{"compound": "Sr4PSe2", "space_group": "Cmcm", "system": "As substituting for P, 1 in 6", "method": "TM", "remark": "doubtful: it includes the strain energy of another functional's geometry", "ΔE_sub [eV]": -0.25}
{"compound": "Hf-Mn-Ru compound Hf₅Mn₄Ru", "space_group": "P4/mmm, No. 123", "system": "(110) surface plane, 8.9 Å slab", "method": "DFT-PBEsol", "specific surface energy [J m⁻²]": 2.37}